First-principles data

r2SCAN with HSE06 band edges predicts that O_F in Al2SnB2O6F2 (I4_1/amd) has a PL FWHM (300 K, electron capture, initial charge 0) of 0.84 eV.